We ran PBEsol on chromium incorporated on the aluminum sublattice in wurtzite AlN (P6_3mc) (charge state 0, 3 unpaired spins) (remark: from a small supercell, whose images affect the defect strongly; the force constants are rough; sensitive to a small gap between the defect's levels) and found that its minimum principal value of the onsite force-constant tensor Φii of the chromium atom is 15.0 eV/Å², its on-site IFC of Cr (intermediate axis) is 15.9 eV/Å² and its on-site IFC of Cr (stiffest axis) is 19.9 eV/Å².